First-principles data

silicon (Si), point defect Y_i, charge +1, spin 1, about C3v symmetry, nucleus: Y with 10 Si at 2.56 to 2.87 Å, part of the defect and with the most spin
functional: HSE06 hybrid DFT
remark: hardly checked against measurements for such a metal; the ground state is unsure; the orbital term is left out, and may be large; the isotropic part lacks core polarization
principal ⁸⁹Y hyperfine value (smallest in size): -0.24 MHz
principal ⁸⁹Y hyperfine value (middle in size): -0.24 MHz
principal ⁸⁹Y hyperfine value (largest in size): 1.70 MHz

organosilicate glass (SiCOH) with 25% of its bridges as Si-CH2-Si (Si32C16O48H32 model), one NO molecule, at rest in the lowest-energy site of one cell, centered 2.3 Å from the nearest atom of the pristine glass, shortest contact N–H 2.57 Å
functional: r²SCAN+rVV10
remark: the glass is a bond-switching model; the search can miss sites where the gas takes an electron or reacts
harmonic wavenumber of the guest with the glass held still (highest mode): 1990 cm-1
harmonic wavenumber of the guest with the glass held still (2nd highest mode): 150 cm-1
harmonic wavenumber of the guest with the glass held still (3rd highest mode): 130 cm-1
harmonic wavenumber of the guest with the glass held still (4th highest mode): 110 cm-1
harmonic wavenumber of the guest with the glass held still (5th highest mode): 90 cm-1
harmonic wavenumber of the guest with the glass held still (6th highest mode): 50 cm-1

aluminum (Al) (space group Fm-3m), Rh_Al at the (111) intrinsic stacking fault
functional: r²SCAN (VASP)
remark: this method missed its lab check; the reference site may not be converged
change in the fault energy per 1% of sites (estimated for a dilute random solution): 6.1 mJ/m²

c-indium oxide, point defect As_In, Wyckoff 8a site, 6-fold coordinated by O, mean neighbour distance 2.18 Å
functional: DD-RSH-CAM
remark: this charge state isn't settled
distance from the As atom to its nearest neighbour, O (charge +2): 1.86 Å
displacement of the As atom from the lattice site (charge +2): 0.00 Å